Calculated properties

## pyrite iridium oxide, Nb_Ir, substituted fraction x = 1/8
RPBE results
electronic density of states near the Fermi level (within about 0.4 eV): 0.485 states/eV per atom

## barium chloride (BaCl2) (#62)
DFT-LDA results
static dielectric constant: 9.2
experiment: static permittivity 11.4 (298 K, at 60 MHz)